First-principles data

Crystal  Space group  Case  Method  Remark  Result  experiment
Ti2Ni  Fd-3m  Pt-on-Ni substitution (Pt(Ni)), 1-in-8 replacement  AM05  doubtful: it includes the strain energy of another functional's geometry  energy of substitution -1.18 eV  -
Zr2ZnN (100) surface  Cmcm  4.9 Å thick film  PBEsol  -  calculated band gap Eg 0.00 eV  -
cotunnite hafnium dioxide  Pnma  Mo-on-Hf substitution (Mo(Hf)), 1-in-8 replacement  HSE06  -  calculated widest gap in the density of states around EF 2.905 eV; calculated ε(lowest unoccupied) − ε(highest occupied) 2.905 eV; total spin magnetic moment of the cell 2 Bohr magnetons; largest single-site spin moment (m_max) 1.230 Bohr magnetons  HfO2 (phase not stated): band gap 6.0 eV (gate dielectric)
PtSbSe  P213  Bi-on-Sb substitution (Bi(Sb)), 1-in-16 replacement  HSE06  -  energy of substitution 0.23 eV  -